RPBE run on Ni at the Σ5 (310)[001] symmetric tilt grain boundary in fcc Rh, one solute atom per 0.91 nm² (remark: only its sign in r2SCAN was checked against measurements) finished: Rice-Wang change in cleavage work per impurity atom (negative when embrittling), impurity at its minimum-energy site on either cleaved surface = -0.17 eV
rev-vdW-DF2 run on tBuCOOH adsorbed on bare Co(0001), adsorbed without dissociation, 1.19/nm² finished: shortest O-Co bond length between adsorbate and surface = 2.01 Å
DFT (r2SCAN) run on Mo₂C (space group Pbcn, no. 60), Wᵢ migration, a < c < b finished: Q_Bader(W), lowest-energy state = 0.91 e, local magnetic moment on W in the most stable configuration = 0.0 μB, defect relaxation volume in the ground state = 16.6 Å^3, d_min(W-C) in the lowest-energy configuration = 2.08 Å
r2SCAN + dilute-defect thermodynamics run on Al₈Mo₃ (space group C2/m, no. 12), Mo on the Al site, the 4i Al position whose shortest interatomic distance is 2.55 Å, to Mo, lattice parameter β = 101° (remark: not checked against measurements) finished: E_f,eff (low T, stoichiometric composition) = 2.23 eV
ωB97M-V//ωB97X-D3(BJ) run on dissociative attachment process e + WOCl₄(C₂H₄) → O⁻ + WCl₄(C₂H₄) in the gas phase (remark: not checked against measurements; a ground state's spin is unsure) finished: Eth (thermochemical, 0 K) = 4.22 eV
PBEsol on r2SCAN geometries run on NbN (space group P6̄m2, no. 187), vacancy-mediated Co diffusion, substitutional on the Nb site, paired with V_Nb (remark: not checked against measurements) finished: vacancy–solute binding energy, positive for attraction = 0.84 eV
rev-vdW-DF2//r2SCAN+rVV10 run on bare Cu(111), reaction [C4H6O2]H* + RuO4 → [C4H6O2]ORuO2(OH)* at a full inhibitor layer of butanoic acid (bound by nPrCOOH → C4H7O2* + ½ H2; 6.1 per nm²), 1.48 nm² cell (remark: not checked against measurements; an unconfirmed saddle) finished: transition-state energy relative to the separated reactants = 0.70 eV
RPBE//rev-vdW-DF2 run on the reaction C2H2* → CHC* + H* on Si-terminated Mo3Si(110) finished: intrinsic activation energy of the surface step, from the adsorbed reactant = 1.02 eV, transition-state energy referenced to the vapor-phase reactant = -0.63 eV
ωB97M-V without VV10//ωB97X-D3(BJ) run on gaseous Sb(OH)2, name: dihydroxoantimony finished: μ = 0.21 D
HSE06-D3(BJ)//r2SCAN+rVV10 run on α-quartz SiO2(0001) with 9.7 geminal silanols per nm², etch step (*O)Si(OH)3 + H2O(g) + H2O(g) → *OH + H2O(g) + Si(OH)4(g) (H2O breaking the last Si-O back bond, with a second H2O as the proton's relay; once the site has reacted with 1 H2O), 1.44 nm² cell (remark: not checked against measurements) finished: co-adsorption energy of the two reactant molecules (negative if bound) = -1.15 eV, reaction energy ΔEr (free reactants → free products) = 1.22 eV, energy of the separated products relative to the separated reactants for the best site found = 0.85 eV, reaction energy ΔEr (free reactants to adsorbed products, desorption excluded) = -0.94 eV
DFT (LDA) run on polar Pca2₁ phase of ZrO₂ with 6.25 cat.% Ba and compensating vacancies on 3.12% of O sites, (111) layer biaxially strained by +2%, one Zr₃₀Ba₂O₆₂ quasirandom cell, no configurational averaging (remark: not checked against measurements; the polar phase is strongly distorted) finished: εr^S (static, mean) = 30.7, static relative permittivity εr along the film normal at constant strain = 29.6, average ion-clamped dielectric constant ε∞ = 5.40, εaa(0) at fixed strain, a being the long axis = 24.6, static relative permittivity εr along the b axis at constant strain = 29.8, static dielectric constant along the polar c axis at fixed strain = 37.9
CCSD(T) with measured sublimation enthalpies and rev-vdW-DF2's formation energy of the solid run on reaction 5 Rh(acac)(CO)2(g) + 3 SiHCl3(g) + 11/2 H2(g) → Rh5Si3(s) + 5 CH3CCH(g) + 5 CH2CO(g) + 10 CO(g) + 9 HCl(g) + 5 H2O(g), acac: acetylacetonate finished: reaction enthalpy ΔH at T = 298 K = 16.88 eV
rev-vdW-DF2 run on single Mo adatom on β-Si3N4(10-10) with 4.5 NH2 and 4.5 NH per nm², unreacted on the surface (remark: the same calculation in r2SCAN+rVV10 missed its lab check; may include a change of the surface itself; rests on an intact structure that is metastable against reacting with the surface) finished: binding energy relative to the free atom (positive = bound) = 0.73 eV
HSE06 on r2SCAN geometries run on amorphous InGaZnO4 of low density (5.53 g/cm³), O vacancy (charge +1; the missing O was bonded to 1 In, 1 Ga and 1 Zn; nearest metals In at 2.3 Å, Zn at 2.3 Å, Ga at 2.6 Å, Zn at 3.2 Å and Zn at 3.4 Å) (remark: not checked against measurements; a learned potential made the glass; it may ionize in a larger cell) finished: standard deviation of the full EPR spectrum due to In, Ga and H hyperfine splittings = 587.7 mT, overall ESR hyperfine broadening from In, Ga and H nuclei (standard deviation σ, single dominant nucleus excluded) = 21.7 mT, spin participation ratio (as a fraction of a cell of about 170 atoms) = 0.025
DFT (PBEsol) run on polar orthorhombic (Pca21) Hf0.5Zr0.5O2, (101) film at -2% biaxial strain, one quasi-random Hf16Zr16O64 cell (remark: not checked against measurements) finished: a = 5.242 Å, unit-cell dimension along the b axis = 4.934 Å, cell length c = 5.049 Å
HSE06 (partly with r2SCAN force constants) + T-matrix and Boltzmann transport run on wurtzite AlN, P interstitial, defects of charge -1, no scattering by free electrons or holes, mean over crystal directions (remark: the same calculation in r2SCAN missed its lab check on dopants that give free carriers; the defect's scattering is probably a little low) finished: critical defect concentration for a 10% drop in κL at room temperature = 1.5e+18 cm⁻³, critical defect concentration for a 50% drop in κL at room temperature = 2.5e+19 cm⁻³
hybrid DFT (HSE06) run on zincblende Si₀.₅Ge₀.₅ (space group F4̄3m, no. 216), Heᵢ migration, an ordered alloy, path: the lowest for long-range travel, charge 0 (remark: a rival form or path lies close; not checked against measurements) finished: lowest principal component of the activation elastic dipole tensor, transition state minus the orientation average of the ground state (positive if the crystal expands) = -2.5 eV, intermediate principal value of the saddle-point elastic dipole tensor relative to the orientation-averaged ground state (positive = expansive) = 3.2 eV, highest principal value of the activation elastic dipole tensor (saddle point minus orientation-averaged ground state, positive for expansion) = 3.2 eV
r2SCAN with a full core hole run on amorphous In-Zn mixed oxide with a molar In-to-Zn ratio of 1:1, O atom (neighbours In at 2.08 Å (which has 5 O), In at 2.10 Å (5 O), In at 2.21 Å (6 O), In at 2.29 Å (5 O)), defect-free, melt-quenched sample 3, broadened by 1 eV, energy scale aligned to the experimental peak of ZnO (remark: such values missed their lab check; a learned potential made the glass) finished: O K-edge absorption threshold (taken at a cross-section of 0.25 Mb) = 531.49 eV, centroid energy of the O K-edge absorption spectrum between 528 and 548 eV = 538.69 eV, 1st peak energy in O K-XANES (of 2 peaks) = 533.0 eV, O K-edge absorption peak energy (2nd of 2 peaks) = 537.2 eV
CCSD(T)//ωB97X-D3(BJ) run on the gas-phase dissociative electron attachment e⁻ + SnHBr3 → SnBr3⁻ + H (remark: not checked against measurements) finished: Eth (thermochemical, 0 K) = -1.20 eV
TASK on r2SCAN+rVV10 geometries run on a shorted capacitor of tetragonal (P4mm) PbTiO3 (001) between Pt(001) electrodes, 17 cation planes thick, ending in PbO, fcc Pt strained to fit the film, abrupt single-domain model (remark: the same calculation in HSE06 missed its lab check) finished: electron injection barrier at the electrode from which the polarization points away = 1.60 eV, electron barrier height for polarization directed toward the interface = 1.09 eV, hole Schottky barrier height with polarization pointing away from the interface = 0.95 eV, Φp (P pointing toward the interface) = 1.46 eV
ωB97M-V//ωB97X-D3(BJ) run on gas-phase ion-pair formation e⁻ + HfEtCl2 → HfEtCl⁺ (rearranged) + Cl⁻ + e⁻ (remark: not checked against measurements) finished: Eth (thermochemical, 0 K) = 8.22 eV
ωB97X-D3(BJ) run on gaseous GaBr2I, name: dibromoiodogallium finished: q_Hirshfeld(Ga) = 0.40 e, Hirshfeld net atomic charge on each bromine = -0.15 e, q_Hirshfeld(I) = -0.09 e
ωB97M-V//ωB97X-D3(BJ) run on dissociative electron attachment to gas-phase WOF₄(AsH₃) producing WOF₄⁻ and AsH₃ (remark: not checked against measurements) finished: Eth (thermochemical, 0 K) = -2.14 eV
DFT (r2SCAN) run on N_O in amorphous In-Ga oxide (In:Ga = 1:2), charge +1, as N bonded to an O, with O bonded to Ga at 1.90 Å, Ga at 2.03 Å, and N bonded to Ga at 1.87 Å, In at 2.26 Å, In at 2.31 Å (remark: a learned potential made the glass) finished: O-N bond length = 1.550 Å, highest harmonic wavenumber of the defect with the host atoms frozen = 746 cm⁻¹, net atomic charge of that O from Bader analysis = -0.94 e, net atomic charge of that N from Bader analysis = -0.89 e
CCSD(T)//ωB97X-D3(BJ) run on dipolar dissociation (DD) channel e⁻ + CF₃OCHF₂ → H⁻ + [CF₃OCF₂]⁺ + e⁻ (gas phase), parent molecule: difluoromethyl trifluoromethyl ether (remark: not checked against measurements) finished: Eth (thermochemical, 0 K) = 11.90 eV
ωB97M-V//ωB97X-D3(BJ) run on gas-phase dissociative ionization e⁻ + MoEtCl4 → MoCl4⁺ + C2H5 + 2 e⁻ (remark: not checked against measurements) finished: Eth (thermochemical, 0 K) = 9.85 eV
HSE06 at r2SCAN's lattice run on hafnon (HfSiO₄), Si on the Hf site paired with a F atom occupying an O lattice site, charge -1, C1 symmetry, local vibrational mode: the only one, mainly a stretch of Si-F, in a phonon gap (remark: its lab check passed, but had no case like this) finished: mode frequency (harmonic) = 837 cm⁻¹
r2SCAN ΔSCF run on α-Al2O3 (space group R-3c), Ga on Al's site next to a vacancy of O, charge +2, atom: Al with 5 O at 1.78 to 1.93 Å, 2.2 Å from the defect (remark: such values missed their lab check, which had only other elements) finished: Al 2p core-level shift relative to the perfect crystal = 1.04 eV, initial-state component of the aluminum 2p XPS chemical shift, referenced to the defect-free host = 1.05 eV, final-state relaxation contribution to the Al 2p BE shift from the perfect-lattice value = -0.01 eV
r2SCAN+rVV10 run on Si(110), with one H on each top Si atom, etch step H(g) → H (on the site's own Si), with the surface's Si-Si (the named bond) parted (the first reaction of H• near the Si-Si back bond of (*Si)(*SiH)SiH2; once the site has reacted with 1 H2), 1.25 nm² cell (remark: its k-points omit Γ, so the gap may be too wide) finished: theoretical initial thin-slab band gap including surface states = 2.07 eV, theoretical energy gap Eg of the thin slab with its surface states after reaction, before product desorption = 1.15 eV
DFT (r2SCAN) run on MgZn2-type BaMg₂, relaxed using the r2SCAN functional finished: ρ₀λ product along a (constant mean free path approximation) = 18.2 ×10⁻¹⁶ Ω m², ρ₀λ product along c (constant mean free path approximation) = 54.4 ×10⁻¹⁶ Ω m², ρ·λ (constant-MFP model, with ρ taken as 3/Tr σ) = 23.3 ×10⁻¹⁶ Ω m²
HSE06 on r2SCAN+rVV10 geometries run on freestanding (111)-oriented nonpolar Pbcn ZrO₂ thin film with a thickness of 3 cation layers, clean slab, indexed to a 5.0 × 5.6 × 5.2 Å bulk cell (remark: not checked against measurements; the Pbcn crystal isn't quite a minimum; the film left that phase as it relaxed, and what it became depends on the search; the k-mesh can miss a band edge) finished: energy from the valence band maximum to the vacuum level (average of both surfaces) = 7.84 eV, Eea averaged over the two sides = 2.38 eV, theoretical bandgap (counting any surface states) = 5.45 eV
LAK on r2SCAN geometries run on a-In–Ga–Zn–O with cation ratio In:Ga:Zn = 3:1:2, In atom (bonded to 5 O; 3.51 Å from the defect) at interstitial H (charge -1; as H on metal; nearest metals In at 1.7 Å, Zn at 2.4 Å, Zn at 2.4 Å, Zn at 2.5 Å and In at 2.8 Å) (remark: such values missed their lab check, which had only other elements; a learned potential made the glass; usually not the lowest form at this charge) finished: C_Q (e²qQ/h) of ¹¹⁵In = 242 MHz